DFT results

DFT (r2SCAN) gives ZrNi5P2 (space group Immm) a single-crystal elastic constant C44 of 52.1 GPa, a single-crystal elastic constant C55 of 97.5 GPa and a single-crystal elastic constant C66 of 79.0 GPa.

DFT (r2SCAN) gives BaCuF4 (space group Cmc2_1, no. 36) a single-crystal elastic constant C44 of 17.2 GPa, a single-crystal elastic constant C55 of 33.6 GPa and a single-crystal elastic constant C66 of 21.6 GPa.

DFT (r2SCAN) gives SrCaAuP (space group F-43m, no. 216) a single-crystal elastic constant C11 of 122 GPa, a single-crystal elastic constant C12 of 19.4 GPa and a single-crystal elastic constant C44 of 17.0 GPa.

r2SCAN+rVV10 predicts that CaHPO3·H2O (space group P2_1/c, no. 14) has a single-crystal elastic constant C46 of -7.6 GPa.